Within r²SCAN+rVV10, Na2SiP2 (Ibam) is found to have a total magnetic moment per atom of 0.00 Bohr magnetons per atom.

Within r²SCAN+rVV10, TaSbO4 (C2/c) is found to have a ρ of 7.60 g cm⁻³ and an atomization energy per atom of 6.22 eV atom⁻¹. When TaSbO4 (stibiotantalite, Pna21) is measured, the density is 7.5 g/cm³ (single crystal, specific gravity).

Within r2SCAN, Cu5ZnAl3 (P-62m) is found to have a total magnetic moment per atom of 0.00 Bohr magnetons per atom.

KI3Cl2 (P2/c) was studied in r2SCAN, where its optical permittivity ε_opt equals 5.15.

K3BP2 (Immm) was studied in r²SCAN+rVV10, where its formation enthalpy equals -0.53 eV atom⁻¹.

Within r2SCAN, SrCa3Pt (I4mm) is found to have a ⟨ε2^inter⟩ (λ = 800–2500 nm) of 38.5, a spectrally averaged (700–1350 nm) volume-normalised absorption of a small nanosphere in water of 5.6 μm² per μm³ and a spectrally averaged (400–700 nm) volume-normalised absorption of a small nanosphere in water of 58.2 μm² per μm³.

K2BiH (Cmcm) was studied in an optimally tuned hybrid with spin-orbit coupling, where its computed electronic band gap equals 1.60 eV.

Within r2SCAN, PtN2 (Pa-3) is found to have a ρ of 13.23 g cm⁻³, a formation energy ΔEcp relative to the most competing phases of 359 meV per atom and an atomization energy per atom of 4.74 eV atom⁻¹.

Within HSE06, Na2Ti(BO3)2 (R-3) is found to have a computed electronic band gap of 4.66 eV.

LiCaP (P63/mmc) was studied in r²SCAN, of the electrons alone, at long wavelengths, where its birefringence Δn equals 0.277 and its refractive index n equals 2.729.

Within PBEsol, ScMgPt2 (Fm-3m) is found to have a ρ of 11.65 g cm⁻³ and a DOS(EF) of 0.51 per eV per atom.

Within r²SCAN+U, Rb3CoF6 (Immm) is found to have a ρ of 3.85 g cm⁻³.

PbDyCuS3 (Pnma) was studied in r2SCAN, where its V/N equals 21.7 A^3/atom.

Within r2SCAN, Li3TlCl6 (C2/m) is found to have a total magnetic moment per atom of 0.00 Bohr magnetons per atom.

Within r²SCAN with the coupling to phonons, Zr3TcOs2 (Immm) is found to have an electronic specific heat coefficient γ calculated with r2SCAN of 4.61 mJ/(mol K²).

Within r2SCAN, MgBe2AlN3 (P63mc) is found to have a formation enthalpy of -1.29 eV atom⁻¹.

Within r2SCAN, LaRhIr2Ga2 (Cmmm) is found to have a ρ of 12.02 g cm⁻³, a formation energy ΔEcp relative to the most competing phases of -6 meV per atom and a DOS(EF) of 0.55 per eV per atom.

Within r2SCAN, Sr4Cu3Zn (P-6m2) is found to have a formation enthalpy of -0.11 eV atom⁻¹.

Within r²SCAN+rVV10, KNa3Be2I8 (Pmc21) is found to have a V/N of 36.7 A^3/atom.

SrPtAs (P63/mmc) was studied in r2SCAN, where its ρ equals 8.36 g cm⁻³, its formation energy ΔEcp relative to the most competing phases equals 15 meV per atom, its atomization energy per atom equals 4.60 eV atom⁻¹ and its DOS(EF) equals 0.63 per eV per atom.

Hf3AsSe3 (P63/m) was studied in PBEsol, where its minimum plasma energy ħω_p over all directions equals 1.76 eV, its max. eigenvalue of the ωp tensor equals 2.61 eV, its √⟨v_F²⟩ equals 2.79 10⁵ m/s, its ρ × λ equals 34.7 10⁻¹⁶ Ω m², its ρ0λ along the optimal transport axis equals 20.2 10⁻¹⁶ Ω m² and its ρλ along the worst axis equals 54.4 10⁻¹⁶ Ω m².

Within r²SCAN+rVV10, ICl (Aem2) is found to have a ρ of 4.02 g cm⁻³, a formation energy ΔEcp relative to the most competing phases of 43 meV per atom and an atomization energy per atom of 1.59 eV atom⁻¹. Experimentally, ICl (β, P21/c) has a density of 3.66 g/cm³ (273 K).

Within r²SCAN, of the electrons alone, at long wavelengths, Hf3Cl10 (P-1) is found to have a birefringence Δn of 0.862 and a refractive index n of 2.031.

KNa2B3O6 (P21/c) was studied in HSE06, where its computed electronic band gap equals 6.12 eV.